Calculated properties

CsFe2Te2 (Cmmm) | r²SCAN | mean atomic volume: 29.1 Å3/atom
AlHf$_{7}$N$_{8}$ (P3m1), compare: mixture | RPBE | volume V from the Hammer–Hansen–Nørskov functional (RPBE): 11.95 Å3/atom | formation energy computed using the RPBE functional: -1.354 eV atom⁻¹
Mg$_{3}$WO$_{6}$ (Pc) | r²SCAN+U | mean atomic volume: 10.2 Å3/atom
Nb2B (Cmcm) | r²SCAN | modulus of rigidity (G): 109 GPa | Young modulus: 281 GPa
ZnBe$_{3}$Te$_{4}$ (I$\bar{4}$3m) | r²SCAN | mean atomic volume: 24.0 Å3/atom
ZrTi3N3 (Cm) | anisotropic Eliashberg theory in PBEsol | anisotropic Eliashberg T$_{c}$: 0.6 K
Nb$_{12}$Sn$_{3}$Sb (Fm$\bar{3}$) | r²SCAN | heat of formation: -0.26 eV atom⁻¹
Zr$_{3}$CdO (Pm$\bar{3}$m), (211) facet | r²SCAN | E$_{surf}$: 1.58 J m⁻²
Pt$_{2}$Ga$_{2}$Ge (P$\bar{3}$m1) | r²SCAN | crystallographic density D$_{x}$: 11.93 g/cm^3 | E$_{hull}$ (compound itself excluded from the hull): 130 meV atom⁻¹ | cohesive energy: 4.63 eV atom⁻¹ | DOS(E$_{F}$): 0.35 per eV per atom
ScWB$_{4}$ (Pbam) | r²SCAN | crystallographic density D$_{x}$: 7.61 g/cm^3 | cohesive energy: 6.74 eV atom⁻¹
YAl$_{3}$O$_{6}$ (C2/c) | Boltzmann equation in r²SCAN | proportion of κ$_{L}$ due to wave-like phonon tunnelling at 300 K (Boltzmann equation, r2SCAN): 7.95 % | ratio of κ$_{L}$ in the most conductive direction to that in the least conductive at 300 K (Boltzmann transport, r²SCAN): 1.33 | r2SCAN BTE phonon thermal conductivity κ$_{ph}$ in the direction of poorest heat conduction at 300 K: 7.42 W/(m K) | average phonon linewidth-to-frequency ratio at 300 K from the Boltzmann transport equation with r2SCAN: 1.50 % | lattice thermal conductivity (κ$_{xx}$ + κ$_{yy}$ + κ$_{zz}$)/3 at 300 K (r2SCAN, BTE): 8.31 W/(m K) | r2SCAN orientationally averaged lattice thermal conductivity κ$_{lat}$ for 20 nm grains at 300 K: 3.8 W/(m K)
CaGe$_{5}$(P$_{2}$Se$_{6}$)$_{3}$ (P1) | r²SCAN+rVV10 | crystallographic density D$_{x}$: 4.44 g/cm^3 | E$_{hull}$ (compound itself excluded from the hull): 46 meV atom⁻¹ | cohesive energy: 3.39 eV atom⁻¹
CaMgS$_{2}$ (R$\bar{3}$m), temperature: 300 | HSE06 | largest principal value of the lattice thermal conductivity tensor at 300 K (HSE06, phonon BTE): 9.42 W/(m K) | direction-averaged LTC in the isotopically pure limit at 300 K (phonon BTE at the HSE06 level): 8.82 W/(m K) | fractional four-phonon scattering rate Γ$_{4}$/Γ$_{tot}$ of heat-carrying phonons at 300 K from the HSE06 Boltzmann transport equation (BTE): 18.8 % | Λ at κ$_{cum}$/κ$_{L}$ = 0.5 (HSE06 phonon BTE, 300 K): 13.4 nm | κ$_{L}$ along a at 300 K (HSE06, BTE): 8.07 W/(m K) | lattice contribution to the thermal conductivity along b at 300 K (Boltzmann transport, HSE06 hybrid functional): 8.07 W/(m K)
Ca$_{3}$YGe$_{2}$SbTeO$_{14}$ (Pmna), start: r²SCAN, carriers: holes | G0W0 from r²SCAN | G0W0 hole effective mass along the lightest direction: 1.62 m₀ | maximum directional hole effective mass (G₀W₀): 5.40 m₀ | assured DOS mass m$_{d}$* for holes from G₀W₀: 2.98 m₀ | p-type Fermi surface complexity factor N$_{v}$*K* from G0W0: 2.0 | assured N$_{v}$*K* for holes from single-shot GW: 1.9
AgZn$_{2}$InSe$_{4}$ (I$\bar{4}$2m), temperature: 300 | Boltzmann equation in PET-MAD, on a structure that the potential relaxed and DFT didn't | coherence (tunnelling) conductivity normalised to total κ$_{L}$ at 300 K (BTE, MLIP force constants): 5.18 % | fractional four-phonon scattering rate Γ$_{4}$/Γ$_{tot}$ of heat-carrying phonons at 300 K from the Boltzmann transport equation (BTE) using an ML interatomic potential: 23.4 % | MLIP-BTE mean free path Λ$_{50}$ at 50% thermal conductivity accumulation at 300 K: 34.9 nm | lattice contribution to the a-axis thermal conductivity at 300 K (MLFF + BTE): 2.35 W/(m K) | lattice contribution to the thermal conductivity along b at 300 K (Boltzmann transport, ML interatomic potential): 2.35 W/(m K) | κ$_{L}$ along c at 300 K (MLIP-BTE): 2.02 W/(m K)
BeV$_{2}$O$_{6}$ (C2) | r²SCAN+U | mean atomic volume: 13.9 Å3/atom
AlNbO$_{4}$ (I4$_{1}$md) | r²SCANh | net magnetization: 0.00 μB per atom
CAsOF$_{7}$ (Cm) | the Bethe-Salpeter equation for an X-ray absorption spectrum (on r²SCAN's bands) | BSE absorption cross-section at the first C K-edge peak: 9.80 Mb
HfTa$_{2}$Nb$_{5}$ (R$\bar{3}$m) | r²SCAN | mean atomic volume: 18.5 Å3/atom
PtSi$_{2}$ (Pnnm) | r²SCAN | crystallographic density D$_{x}$: 8.71 g/cm^3 | E$_{hull}$ (compound itself excluded from the hull): 43 meV atom⁻¹ | cohesive energy: 5.41 eV atom⁻¹ | DOS(E$_{F}$): 0.34 per eV per atom
CrNb2O6 (P42/mnm) | r²SCAN | crystallographic density D$_{x}$: 5.53 g/cm^3 | E$_{hull}$ (compound itself excluded from the hull): 5 meV atom⁻¹ | cohesive energy: 6.45 eV atom⁻¹
K$_{2}$CuO$_{2}$ (Immm), temperature: 300 | Boltzmann equation in r²SCAN+U | mean relative phonon linewidth at 300 K (r2SCAN+U): 3.9 % | relative contribution of phonon coherences to the lattice thermal conductivity at 300 K (BTE, r2SCAN+U): 5.94 %
MgSb$_{2}$O$_{4}$ (P4$_{2}$/mbc) | r²SCAN | bulk modulus B$_{0}$: 57 GPa
Sc2NbN3 (I4/mmm) | r²SCAN | modulus of rigidity (G): 179 GPa | Young modulus: 434 GPa
In5Sn24Sb5 (F-43m) | HSE06 | computed minimum direct energy gap: 0.43 eV
BeAl$_{2}$GeAs$_{4}$ (I$\bar{4}$2m) | r²SCAN | heat of formation: -0.41 eV atom⁻¹
TlTaW$_{2}$Se$_{6}$ (P$\bar{6}$2m) | HSE06 | computed bandgap energy: 1.25 eV
Na$_{2}$Ti$_{3}$O$_{7}$ (P2$_{1}$/m) | r²SCAN+U | bulk modulus B$_{0}$: 104 GPa
ordered Cd$_{0.5}$Zn$_{0.5}$S (I$\bar{4}$2d) | r²SCAN+rVV10 | mean atomic volume: 22.0 Å3/atom
NaGa$_{3}$SnP$_{4}$ (P3m1) | HSE06 | computed bandgap energy: 1.35 eV
Ca$_{11}$Bi$_{2}$O$_{11}$ (I4/mmm) | rev-vdW-DF2 | net magnetization: 0.00 μB per atom
Si$_{3}$B$_{3}$O$_{9}$N (P$\bar{6}$c2) | GW (G0W0 from r²SCAN) | computed bandgap energy: 8.00 eV